- Cd3Zn4O7 (space group Cm), neutral Cd vacancy (site 1 of 3), 28-atom cell: MS1 total spin moment m<sub>s</sub> of the cell 1.999 Bohr magnetons, maximum local spin moment 0.436 Bohr magnetons
- Nb2Mn3Pt (space group R-3m), neutral Mn-on-Pt antisite, 24-atom cell: HSE06 (remark: doubtful) total spin moment m<sub>s</sub> of the cell 33.56 Bohr magnetons
- potassium hexachloromanganate(II) (space group Im-3m), I-on-Cl substitution, sublattice concentration 1/18: PBEsol total spin moment m<sub>s</sub> of the cell 15 Bohr magnetons, maximum local spin moment 4.440 Bohr magnetons
- kesterite-type CZTS, Rh-on-Zn substitution, sublattice concentration 1/4: r2SCAN (remark: doubtful) total spin moment m<sub>s</sub> of the cell 0.333 Bohr magnetons, maximum local spin moment 0.212 Bohr magnetons
- Li3PS4 (space group Pmn21), Br substituting for S (site 2 of 3), 1 in 16: r2SCAN+D3(BJ)-ATM total spin moment m<sub>s</sub> of the cell 1 Bohr magnetons, maximum local spin moment 0.277 Bohr magnetons
- monazite-type lanthanum arsenate (space group P2<sub>1</sub>/c), neutral vacancy on the As sublattice, 24-site supercell: r2SCAN+D3(BJ)-ATM total spin moment m<sub>s</sub> of the cell 1 Bohr magnetons, maximum local spin moment 0.313 Bohr magnetons
- zinc-blende beryllium sulfide (space group F-43m), Bi-on-Be substitution, doped with 12.5% bismuth: SCAN (remark: doubtful) total spin moment m<sub>s</sub> of the cell 0.264 Bohr magnetons, maximum local spin moment 0.043 Bohr magnetons
- WMo<sub>2</sub>S<sub>3</sub>Se<sub>3</sub> (space group P3m1), neutral S-on-Mo antisite defect (next to 3 S and 3 Se), 36-site supercell: r2SCAN+D3(BJ)-ATM (remark: doubtful: the moment doesn't fit the electron count, so bands are partly filled on this k-mesh) total spin moment m<sub>s</sub> of the cell 0.501 Bohr magnetons, maximum local spin moment 0.099 Bohr magnetons
- LiCaMgSiN<sub>3</sub> (space group C2/m), S-on-N substitution (4-fold site), sublattice concentration 1/12: TM total spin moment m<sub>s</sub> of the cell 0.997 Bohr magnetons, maximum local spin moment 0.059 Bohr magnetons
- Ga<sub>2</sub>Al<sub>5</sub>N<sub>7</sub> (space group R3m), C-on-N substitution (site 1 of 7), doped with 4.76% carbon: r2SCAN (remark: doubtful) total spin moment m<sub>s</sub> of the cell 1 Bohr magnetons, maximum local spin moment 0.292 Bohr magnetons
- MgAl<sub>2</sub>Se<sub>4</sub>, Cd-on-Al substitution in a sheet, sublattice concentration 1/8: LDA (remark: doubtful) total spin moment m<sub>s</sub> of the cell 0.000 Bohr magnetons, maximum local spin moment 0.000 Bohr magnetons
- ordered AlP<sub>0.875</sub>As<sub>0.125</sub> (space group Amm2), Hg-on-Al substitution (site 6 of 6), sublattice concentration 1/16: v2-sregTM (remark: doubtful) total spin moment m<sub>s</sub> of the cell 0.335 Bohr magnetons, maximum local spin moment 0.039 Bohr magnetons